Calculated properties

With transition-state theory on rev-vdW-DF2//r2SCAN+rVV10, we obtain for the reaction [C6H6N]* + HfI4 → I* + [C6H6N]HfI3 at a full inhibitor layer of aniline (bound by aniline + OH* → C6H6N* + H2O; 4.2 per nm²) on amorphous HfO2 with 6.7 OH per 100 Å² of surface (1.19 nm² cell, gas at 10 Pa) (remark: not checked against measurements; from a constrained structure, not a true saddle; one patch of a glass that a learned potential made; with estimated vibrations) an E_a(from adsorbed state, 250 °C) in the Arrhenius rate law of 1.51 eV, a log10 of the forward rate constant from the adsorbed state (s⁻¹) at 250 °C of -2.5, a common logarithm of the rate coefficient for the reverse process (per second) at 250 °C of -0.3 and a log10 of the fraction of impinging molecules that react at 250 °C of -16.6.
With transition-state theory on r2SCAN+rVV10, we obtain for the reaction Hf(NEtMe)4 → C12H31HfN4* + H* (by C-H scission; Hf(NEtMe)4 = tetrakis(ethylmethylamido)hafnium) at a full inhibitor layer of 3-hexyne (bound by hexyne → C6H9* + ½ H2; 3.4 per nm²) on bare (110) face of tungsten (1.48 nm² cell, gas at 10 Pa) (remark: not checked against measurements; with estimated vibrations) an E_a(from adsorbed state, 250 °C) in the Arrhenius rate law of 1.86 eV, a log10(A / s⁻¹) for the reaction from the adsorbed state at 250 °C of 9.4, a log10 of the forward rate constant from the adsorbed state (s⁻¹) at 250 °C of -8.5, a common logarithm of the rate coefficient for the reverse process (per second) at 250 °C of 5.2 and a log10 of the fraction of impinging molecules that react at 250 °C of -21.9.
With transition-state theory on r2SCAN+rVV10, we obtain for the reaction Ru(CO)3(tmm·H)* + H2 → RuH(CO)3* + tmm·H2 on methylated amorphous SiO2 (a model of SiOCH), with 2.8 Si-CH3 and 1.4 OH per nm², carrying the product of O-H* + Ru(tmm)(CO)3 → O-Ru(CO)3(tmm·H)* (1.45 nm² cell, gas at 10 Pa) (remark: not checked against measurements; one patch of a glass that a learned potential made; the precursor's own reaction is doubtful; the slab may have a lower form) an E_a(from adsorbed state, 250 °C) in the Arrhenius rate law of 1.12 eV, a log10(A / s⁻¹) for the reaction from the adsorbed state at 250 °C of 10.4, a log10 of the forward rate constant from the adsorbed state (s⁻¹) at 250 °C of -0.4, a common logarithm of the rate coefficient for the reverse process (per second) at 250 °C of -3.3, an E_A (Arrhenius) for volatile product desorption at 250 °C of 1.37 eV and a log10 of the product desorption prefactor in s⁻¹ (250 °C) of 17.6.
Calculations on the reaction Ru(tmm)(CO)3 → Ru(tmm)(CO)2* + CO* (Ru(tmm)(CO)3 = tricarbonyl(trimethylenemethane)ruthenium) at a full inhibitor layer of benzotriazole (bound by benzotriazole → C6H4N3* + ½ H2; 5.0 per nm²), less one molecule per cell, on clean TiN(100) (1.78 nm² cell, gas at 10 Pa) with transition-state theory on optB88-vdW//r2SCAN+rVV10 (remark: not checked against measurements; a higher saddle may lie on the way; from a constrained structure, not a true saddle; with estimated vibrations) yield an E_a(from adsorbed state, 250 °C) in the Arrhenius rate law of 3.08 eV, a log10 of the forward rate constant from the adsorbed state (s⁻¹) at 250 °C of -18.4, a common logarithm of the rate coefficient for the reverse process (per second) at 250 °C of 0.3 and a log₁₀ of the forward reaction rate per surface site (s⁻¹) at 250 °C, back reaction ignored of -27.4.
Calculations on the reaction MoO2Cl2 → MoO2Cl* + Cl* at a full inhibitor layer of 3-hexyne (bound by hexyne → C6H9* + ½ H2; 3.2 per nm²), less one molecule per cell, on bare (0001) face of ruthenium (1.57 nm² cell, gas at 10 Pa) with transition-state theory on rev-vdW-DF2//r2SCAN+rVV10 (remark: not checked against measurements; from a constrained structure, not a true saddle; the top may be a constrained point on the way into the layer; with estimated vibrations) yield an E_a(from adsorbed state, 400 °C) in the Arrhenius rate law of 0.22 eV, a log10 of the forward rate constant from the adsorbed state (s⁻¹) at 400 °C of 11.0, a common logarithm of the rate coefficient for the reverse process (per second) at 400 °C of -1.4 and a log10 of the fraction of impinging molecules that react at 400 °C of -3.0.
With transition-state theory on rev-vdW-DF2//r2SCAN+rVV10, we obtain for the reaction Mo(cht)(CO)3 → Mo(cht)(CO)2* + CO (Mo(cht)(CO)3 = tricarbonyl(cycloheptatriene)molybdenum) on β-Si3N4(0001) surface with OH and NH densities of 6.0 and 6.0 nm⁻², respectively (1.50 nm² cell, gas at 10 Pa) (remark: this method missed its lab check on sticking probabilities; a higher saddle may lie on the way; the slab has a lower form) an E_a(from adsorbed state, 250 °C) in the Arrhenius rate law of 1.50 eV, a log10 of the forward rate constant from the adsorbed state (s⁻¹) at 250 °C of -1.9, a common logarithm of the rate coefficient for the reverse process (per second) at 250 °C of 8.3 and a log10 of the fraction of impinging molecules that react at 250 °C of -14.8.
With transition-state theory on r2SCAN+rVV10, we obtain for the reaction Mo(PhEt)2 → C16H19Mo* + H* (by C-H scission; Mo(PhEt)2 = bis(ethylbenzene)molybdenum) at a full inhibitor layer of bis(dimethylamino)dimethylsilane (bound by SiMe2(NMe2)2 → SiC6H17N2* + ½ H2; 2.0 per nm²), less one molecule per cell, on bare (110) face of molybdenum (1.54 nm² cell, gas at 10 Pa) (remark: not checked against measurements; a spectator ligand has slipped on or left its metal; with estimated vibrations) an E_a(from adsorbed state, 250 °C) in the Arrhenius rate law of 0.07 eV, a log10(A / s⁻¹) for the reaction from the adsorbed state at 250 °C of 13.1, a log10 of the forward rate constant from the adsorbed state (s⁻¹) at 250 °C of 12.4 and a common logarithm of the rate coefficient for the reverse process (per second) at 250 °C of 8.9.
Calculations on the reaction EtI → I* + C2H5* (EtI = iodoethane) on bare Cu(111) (0.88 nm² cell, gas at 10 Pa) with transition-state theory on optB88-vdW//r2SCAN+rVV10 (remark: r2SCAN+rVV10 missed its lab check on sticking probabilities) yield an E_a(from adsorbed state, 250 °C) in the Arrhenius rate law of 0.29 eV, a log10 of the forward rate constant from the adsorbed state (s⁻¹) at 250 °C of 10.9, a common logarithm of the rate coefficient for the reverse process (per second) at 250 °C of 5.2 and a log₁₀ of the forward reaction rate per surface site (s⁻¹) at 250 °C, back reaction ignored of 4.2.
With transition-state theory on r2SCAN+rVV10, we obtain for the reaction Cl* + Ge2H6 → H* + GeH2(GeH3)Cl on Si(100) (2×1) reconstructed surface with every dimer atom capped by one Cl (1.18 nm² cell, gas at 10 Pa) (remark: this method missed its lab check on sticking probabilities) an E_a(from adsorbed state, 250 °C) in the Arrhenius rate law of 1.55 eV, a log10(A / s⁻¹) for the reaction from the adsorbed state at 250 °C of 11.4, a log10 of the forward rate constant from the adsorbed state (s⁻¹) at 250 °C of -3.5, a common logarithm of the rate coefficient for the reverse process (per second) at 250 °C of 1.5 and a log10 of the fraction of impinging molecules that react at 250 °C of -17.5.
With transition-state theory on ωB97M-V//r2SCAN+rVV10, we obtain for the reaction O-H* + HfCl4 → O-HfCl3* + HCl at a full inhibitor layer of acetic acid (bound by AcOH + OH* → C2H3O2* + H2O; 4.1 per nm²), less one molecule per cell, on amorphous TiO2 with 4.1 OH per nm² (1.46 nm² cell, gas at 10 Pa) (remark: not checked against measurements; one patch of a glass that a learned potential made; with estimated vibrations) an E_a(from adsorbed state, 250 °C) in the Arrhenius rate law of 0.68 eV, a log10 of the forward rate constant from the adsorbed state (s⁻¹) at 250 °C of 6.5, a common logarithm of the rate coefficient for the reverse process (per second) at 250 °C of 11.2, an E_A (Arrhenius) for volatile product desorption at 250 °C of 0.30 eV, a log10 of the first-order rate constant for desorption of the gaseous product in s⁻¹ at 250 °C of 12.9 and a log10 of the fraction of impinging molecules that react at 250 °C of 0.0.
With transition-state theory on rev-vdW-DF2//r2SCAN+rVV10, we obtain for the reaction SiMe3(NMe2) → C5H14NSi* + H* (by C-H scission; SiMe3(NMe2) = (dimethylamino)trimethylsilane) on bare (0001) face of cobalt (0.84 nm² cell, gas at 10 Pa) (remark: this method missed its lab check on sticking probabilities) an E_a(from adsorbed state, 250 °C) in the Arrhenius rate law of 0.43 eV, a log10 of the forward rate constant from the adsorbed state (s⁻¹) at 250 °C of 9.7, a common logarithm of the rate coefficient for the reverse process (per second) at 250 °C of 7.4 and a log10 of the fraction of impinging molecules that react at 250 °C of -1.3.
With transition-state theory on r2SCAN+rVV10, we obtain for the reaction OH* + Hacac → acac* + H2O (Hacac = acetylacetone (enol)) on amorphous Ta2O5 with 4.7 OH per 100 Å² of surface (1.27 nm² cell, gas at 10 Pa) (remark: this method missed its lab check on sticking probabilities; one patch of a glass that a learned potential made; the slab has a lower form) an E_a(from adsorbed state, 250 °C) in the Arrhenius rate law of 0.24 eV, a log10(A / s⁻¹) for the reaction from the adsorbed state at 250 °C of 12.7, a log10 of the forward rate constant from the adsorbed state (s⁻¹) at 250 °C of 10.4, a common logarithm of the rate coefficient for the reverse process (per second) at 250 °C of 12.9 and a log10 of the fraction of impinging molecules that react at 250 °C of 0.0.
With transition-state theory on rev-vdW-DF2//r2SCAN+rVV10, we obtain for the reaction [C6H6N]* + MoCl5 → Cl* + [C6H6N]MoCl4 at a full inhibitor layer of aniline (bound by aniline + OH* → C6H6N* + H2O; 4.2 per nm²) on Cu2O(100) model of the Cu native oxide, with 5.6 bridging OH sites per nm² (1.43 nm² cell, gas at 10 Pa) (remark: not checked against measurements; a surface atom is drawn up, over an unknown barrier; from a constrained structure, not a true saddle; its electronic state is in doubt; the adsorbed precursor is ionized, so this holds only at about one per cell; with estimated vibrations) an E_a(from adsorbed state, 400 °C) in the Arrhenius rate law of 2.25 eV and a log10 of the forward rate constant from the adsorbed state (s⁻¹) at 400 °C of -4.0.
Calculations on the reaction Hf(NMe2)4 → C8H23HfN4* + H* (by C-H scission; Hf(NMe2)4 = tetrakis(dimethylamido)hafnium) at a full inhibitor layer of 3-hexyne (bound by hexyne → C6H9* + ½ H2; 3.0 per nm²), less one molecule per cell, on bare (111) face of platinum (1.67 nm² cell, gas at 10 Pa) with transition-state theory on optB88-vdW//r2SCAN+rVV10 (remark: not checked against measurements; with estimated vibrations) yield an E_a(from adsorbed state, 250 °C) in the Arrhenius rate law of 0.46 eV, a log10 of the forward rate constant from the adsorbed state (s⁻¹) at 250 °C of 4.8, a common logarithm of the rate coefficient for the reverse process (per second) at 250 °C of 8.4 and a log10 of the fraction of impinging molecules that react at 250 °C of -3.4.
With transition-state theory on rev-vdW-DF2//r2SCAN+rVV10, we obtain for the reaction O-H* + MoO2Cl2 → O-MoO2Cl* + HCl at a full inhibitor layer of 3-hexyne (bound by hexyne + H* → C6H11*; 2.7 per nm²) on amorphous MoO3 with an OH density of 4.1 nm⁻², as a model of native Mo oxide (1.46 nm² cell, gas at 10 Pa) (remark: not checked against measurements; from a constrained structure, not a true saddle; one patch of a glass that a learned potential made; the products lie above the transition state; with estimated vibrations) an E_a(from adsorbed state, 400 °C) in the Arrhenius rate law of 0.82 eV, a log10 of the forward rate constant from the adsorbed state (s⁻¹) at 400 °C of 7.1 and a log10 of the fraction of impinging molecules that react at 400 °C of -7.2.
With transition-state theory on HSE06-D3(BJ)//r2SCAN+rVV10, we obtain for the reaction OH* + Hacac → acac* + H2O (Hacac = acetylacetone (enol)) on wurtzite-type CoO(0001) surface with a bridging OH coverage of 5.7 nm⁻² (model of the native oxide of Co) (1.40 nm² cell, gas at 10 Pa) (remark: r2SCAN+rVV10 missed its lab check on sticking probabilities) an E_a(from adsorbed state, 250 °C) in the Arrhenius rate law of 0.12 eV, a log10 of the forward rate constant from the adsorbed state (s⁻¹) at 250 °C of 11.6, a common logarithm of the rate coefficient for the reverse process (per second) at 250 °C of 4.5 and a log10 of the fraction of impinging molecules that react at 250 °C of -0.4.
With transition-state theory on optB88-vdW//r2SCAN+rVV10, we obtain for the reaction RuO3(OH)* + H2 → (RuO3(OH)·H2)* (with its H-H bond parted) on hydroxylated monoclinic ZrO2(-111), with 4.5 bridging OH per nm², carrying the product of O-H* + RuO4 → O-RuO3(OH)* (1.33 nm² cell, gas at 10 Pa) (remark: not checked against measurements) an E_a(from adsorbed state, 250 °C) in the Arrhenius rate law of 0.15 eV, a log10 of the forward rate constant from the adsorbed state (s⁻¹) at 250 °C of 9.8, a common logarithm of the rate coefficient for the reverse process (per second) at 250 °C of -12.9 and a log10 of the fraction of impinging molecules that react at 250 °C of -3.6.
Calculations on the reaction OH* + BuPO3H2 → O2P(OH)Bu* + H2O (BuPO3H2 = butylphosphonic acid) on W native oxide, modeled as a-WO3 with 4.1 OH/nm² (1.46 nm² cell, gas at 10 Pa) with transition-state theory on r2SCAN+rVV10 (remark: this method missed its lab check on sticking probabilities; an upper limit; from a constrained structure, not a true saddle; one patch of a glass that a learned potential made; with estimated vibrations) yield an E_a(from adsorbed state, 250 °C) in the Arrhenius rate law of 1.05 eV, a log10(A / s⁻¹) for the reaction from the adsorbed state at 250 °C of 12.0, a log10 of the forward rate constant from the adsorbed state (s⁻¹) at 250 °C of 1.9 and a log10 of the fraction of impinging molecules that react at 250 °C of -2.1.